First-principles data

[r2SCAN+rVV10] NbAu₂ (112̄0) on Ba₃As₁₄ (010) (remark: this method failed a lab check: work of separation): work of separation = 2.10 J/m²
[r2SCAN+rVV10] Zn (0001)/zircon-type ZrSiO₄ (100) interface (remark: this method failed a lab check: a work of adhesion's change between two substrates): work of separation = 0.53 J/m², work of adhesion (at most twice the metal's surface energy) = 0.53 J/m², contact angle = 95 degrees
[r2SCAN+rVV10] cubic CdSe (110) on CaCl₂ (010): work of separation = 0.73 J/m², shortest distance across = 2.63 Å, interface dipole = -0.25 eV
[r2SCAN+rVV10] Cmc21 SrBi2Ta2O9(110) on R3m MoS2(0001): work of separation = 0.33 J/m², shortest distance across = 2.78 Å, interface dipole = 0.14 eV
[r2SCAN+rVV10] Fm-3m BaSe(100) on Ia-3 AgSbF6(100): work of separation = 0.88 J/m², shortest distance across = 2.43 Å, interface dipole = -0.85 eV
[r2SCAN+rVV10] P63/mcm Hf5Al3N(10-10) on P63/mmc Cr2AlC(0001): work of separation = 4.34 J/m², shortest distance across = 2.33 Å, contact potential = -0.02 eV
[r2SCAN+rVV10] F-43m GaN(110) on Pnma BaSi2O5(100): work of separation = 0.93 J/m², shortest distance across = 2.02 Å, interface dipole = 2.97 eV
[r2SCAN+rVV10] NiGe (001) on Ta (110): work of separation = 3.70 J/m², shortest distance across = 2.51 Å, contact potential = -0.38 eV
[r2SCAN+rVV10] cubic CdS (110) on ferroelectric orthorhombic HfO₂ (110): work of separation = 0.97 J/m², shortest distance across = 2.17 Å, interface dipole = 0.95 eV
[r2SCAN+rVV10] InP (110) on Bi₂O₂Se (103): work of separation = 0.88 J/m², shortest distance across = 2.16 Å, interface dipole = 0.32 eV
[r2SCAN+rVV10] BaNb₄O₆ (001) on AlGaAs₂ (100) [zincblende (110)] (remark: this method failed a lab check: work of separation): work of separation = 0.75 J/m²
[r2SCAN+rVV10] ZrNi₃ (0001) on YRh₂ (111): work of separation = 3.88 J/m², shortest distance across = 2.51 Å, contact potential = 1.33 eV
[r2SCAN+rVV10] CdTe (110) on Sr₃Ti₂O₇ (001): work of separation = 0.40 J/m², shortest distance across = 2.20 Å, interface dipole = 2.15 eV
[r2SCAN+rVV10] HoMg (110) on ScB₂ (101̄1): work of separation = 2.50 J/m², shortest distance across = 2.40 Å, contact potential = -0.16 eV
[r2SCAN+rVV10] Fm-3m LiH(100) on Fm-3m BaS(100): work of separation = 0.39 J/m², shortest distance across = 2.46 Å, interface dipole = 0.33 eV
[r2SCAN+rVV10] Mo (110) on NiSi (001): work of separation = 4.17 J/m², shortest distance across = 2.42 Å, contact potential = 0.09 eV
[r2SCAN+rVV10] SiC₂N₄ (100) on AgCd₂GaS₄ (100): work of separation = 1.23 J/m², shortest distance across = 1.89 Å, interface dipole = 1.43 eV
[r2SCAN+rVV10] monoclinic MoO₂ (010) on monoclinic Ga₂O₃ (100) (remark: this method failed a lab check: work of separation): work of separation = 0.31 J/m²
[r2SCAN+rVV10] hexagonal ZnS (101̄0) on Bi₂O₂Se (101): work of separation = 0.62 J/m², shortest distance across = 2.42 Å, interface dipole = 0.99 eV
[r2SCAN+rVV10] ZnSe (110) on ilmenite-type CaSnO₃ (101̄4): work of separation = 1.10 J/m², shortest distance across = 1.95 Å, interface dipole = 0.44 eV
[r2SCAN+rVV10] TaIr₃ (110) on Mo (110): work of separation = 5.65 J/m², shortest distance across = 2.51 Å, contact potential = -0.09 eV
[r2SCAN+rVV10] AlGaN₂ (010) [wurtzite (10-10)] on PbSe (100): work of separation = 0.87 J/m², shortest distance across = 2.43 Å, interface dipole = 0.60 eV
[r2SCAN+rVV10] ZnP₂ (001) on hexagonal BN (0001): work of separation = 0.28 J/m², shortest distance across = 3.24 Å, interface dipole = 0.34 eV
[r2SCAN+rVV10] Fmmm Rb2P3(111) on R3m GeTe(11-20): work of separation = 0.46 J/m², shortest distance across = 2.57 Å, interface dipole = -2.09 eV
[r2SCAN+rVV10] Na (110)/B-terminated CuAl2-type Mo₂B (001) interface: work of separation = 1.48 J/m², work of adhesion (at most twice the metal's surface energy) = 0.53 J/m², contact angle = 0 degrees, spacing = 2.10 Å
[r2SCAN+rVV10] SrV₂O₆ (001) on AlInP₂ (100) [zincblende (110)]: work of separation = 0.92 J/m², shortest distance across = 1.76 Å, interface dipole = -0.68 eV
[r2SCAN+rVV10] Ca₃Ti₂O₇ (100) on ZnSe (100): work of separation = 1.07 J/m², shortest distance across = 1.92 Å, interface dipole = -2.15 eV
[r2SCAN+rVV10] Pd (001)/V-terminated 211 MAX-type V₂AlC (0001) interface (remark: this method failed its lab check): work of separation = 5.14 J/m², work of adhesion (at most twice the metal's surface energy) = 4.20 J/m², contact angle = 0 degrees
[r2SCAN+rVV10] BaAg₅ (101̄0) on monoclinic Al₂O₃ (100) (remark: this method failed a lab check: work of separation): work of separation = 0.81 J/m²
[r2SCAN+rVV10] ScB₂ (0001) on Co₂AlSi₂ (112̄0): work of separation = 4.33 J/m², shortest distance across = 2.07 Å, contact potential = 0.72 eV
[r2SCAN+rVV10] P4mm BaTiO3(110) on P21/c Pb2O3(100): work of separation = 0.85 J/m², shortest distance across = 2.56 Å, interface dipole = -0.33 eV
[r2SCAN+rVV10] RbHoS₂ (0001) on Li₃N (101̄0): work of separation = 0.21 J/m², shortest distance across = 2.87 Å, interface dipole = -1.16 eV